At the PBEsol ΔSCF on r²SCAN+rVV10 geometries level, a surface Zr atom (bonded to 6 O, and to Cl of the adsorbate; 1.3 Å below the adsorbate-free surface's top heavy atom; one of 2 alike) beside intact adsorbed BCl3 on bare monoclinic ZrO2(-111) (coverage 0.75 per nm²) (remark: its lab check passed, but had no case like this; its calibration, in a metal, may not carry over; less sure for a transition metal in a compound) shows a core-level Zr 3d5/2 binding energy (from the vacuum level of the adsorbate-free surface, calibrated to one measured line) of 186.47 eV.